DFT results

| crystal | symmetry | theory | elastic constant (C11) [GPa] | elastic constant (C12) [GPa] | elastic constant (C13) [GPa] | elastic constant (C22) [GPa] | elastic constant (C23) [GPa] | elastic constant (C33) [GPa] |
|---|---|---|---|---|---|---|---|---|
| Y2IrPtGa4 | Amm2, no. 38 | DFT-r2SCAN | 140 | 120 | 56.8 | 209 | 90.6 | 177 |